Calculated properties

vacuum-separated ZrO2 (011) slab containing 8 cation layers and constructed from the monoclinic structure (space group P21/c), with 1 NH3 taken up on each face per 38 Å² cell | r2SCAN+rVV10 (remark: not checked against measurements) | specific surface energy (mean of both faces, relative to the crystal and free NH3 at 0 K) 1.10 J/m² | ΔE vs. bulk m-phase (P21/c) and free NH3 at 0 K 324.9 meV per cation | ΔE_ads per NH3 vs. the bare slab (exothermic if negative) -1.666 eV
vacuum-separated HfO2 (110) slab containing 8 cation layers and constructed from the monoclinic structure (space group P21/c), bare | r2SCAN+rVV10 (remark: not checked against measurements) | specific surface energy (mean of both faces) 1.90 J/m² | energy with respect to the bulk monoclinic (P21/c) phase 561.5 meV per cation | magnitude of the vacuum-level step across the film 0.00 eV
Ir [Fm-3m], (7 -1 1) facet, unreconstructed, vicinal to (100) | GGA-PBEsol (remark: not checked against measurements) | specific surface energy 3.37 J/m²
unsupported (-201) thin film of β-phase (C2/m) Ga2O3 with a thickness of 6 cation layers, indexed on a 12.2 × 3.0 × 5.8 Å cell, at +2% biaxial strain, bare | LDA on r2SCAN+rVV10 geometries (remark: not checked against measurements) | specific surface energy (mean of both faces, relative to the equally strained crystal) 0.97 J/m² | energy relative to the bulk β (C2/m) phase without strain 272.3 meV per cation | energy of the equally strained crystal that it was cut from relative to the bulk β (C2/m) phase without strain 37.6 meV per cation | magnitude of the vacuum-level step across the film 0.00 eV
free-standing (001) slab of polar orthorhombic (Pca21) Hf0.5Zr0.5O2 with 8 cation layers, polar axis c, Hf and Zr in alternate planes, with 2 H2O taken up on each face and 1 × (H⁺ taken off on the positive face and H⁺ added on the negative face) per 26 Å² cell | PBEsol on r2SCAN+rVV10 geometries (remark: not checked against measurements) | specific surface energy (mean of both faces, relative to the crystal and free H2O at 0 K) -0.29 J/m² | ΔE vs. bulk m-phase (P21/c) and free H2O at 0 K -4.5 meV per cation | polymorph energy of the bulk from which the slab was cut, measured from the monoclinic (P21/c) bulk 55.8 meV per cation
NiSi2 (110), fluorite structure, unreconstructed, terrace ending in a whole Si-Ni-Si layer, vicinal to (111), second lowest-energy edge termination in PBEsol at midway chemical potentials, whose least coordinated atom is Ni with 4 neighbours, with 1 fewer Si atom per period than the crystal and its terraces would have | RPBE on rescaled PBEsol geometries (remark: not checked against measurements) | specific surface energy (chemical potentials midway between the pure elements' limits) 1.45 J/m²
Cu (132) [Fm-3m], unreconstructed, vicinal to (111) | GGA-PBEsol (remark: not checked against measurements) | specific surface energy 1.92 J/m² [measured: Cu (Fm-3m): mean surface energy = 1.67 J/m² (solid-vapour, used for boundary data at 1065 C)]
freestanding anatase-phase (I41/amd) TiO2 nanosheet with (110) faces and 13 cation layers, bare | HSE06 on r2SCAN+rVV10 geometries (remark: not checked against measurements) | specific surface energy (mean of both faces) 1.24 J/m² | magnitude of the vacuum-level step across the film 0.01 eV
TiN [Fm-3m], (221) surface, unreconstructed, vicinal to N-ended (111), lowest-energy edge termination in PBEsol at midway chemical potentials, whose least coordinated atom is N with 3 neighbours, with 0.67 fewer N atoms per period than the crystal and its terraces would have | RPBE on rescaled PBEsol geometries (remark: not checked against measurements) | specific surface energy (chemical potentials midway between the pure elements' limits) 2.56 J/m²
Mo3Si (210) [Pm-3n], outer planes as cut: Mo/Si/Mo/Mo4Si at depths of 0.0/0.5/1.1/1.6 Å | r2SCAN+rVV10//rev-vdW-DF2 (remark: not checked against measurements) | specific surface energy (at mid-range chemical potentials) 3.17 J/m²
isolated GaN(0001) slab of 3 cation planes built from the P6_3mc wurtzite phase, 2×2 cell, with 3 × (OH⁻ added on the positive face and H⁺ added on the negative face) per 35 Å² cell | one-shot HSE06 on r2SCAN+rVV10 orbitals and geometries (remark: not checked against measurements) | specific surface energy (mean of both faces, relative to the crystal and free H2O at 0 K) 0.23 J/m² | formation energy from bulk wurtzite (P63mc) and free H2O molecules at 0 K 84.0 meV per cation
CoSi (201) [P213], outer planes as cut: Si/Si/Co/Co at depths of 0.0/0.3/0.4/0.6 Å | rev-vdW-DF2 (remark: not checked against measurements) | specific surface energy 2.80 J/m²